Calculated properties

According to HSE06, KAlGeO4 (I-4) has a volume per atom of 16.3 Å³/atom.

At the PBEsol level, Ga4PN2Sb (No. 115) shows a volume per atom of 17.1 Å³/atom.

At the Stillinger-Weber (force field) level, CdZn3S4 (No. 38) (biaxially strained by -0.8% in the (001) plane) shows a volume per atom of 20.9 Å³/atom.

According to PBEsol, Sr2ZnO3 (No. 71) has a volume per atom of 14.7 Å³/atom.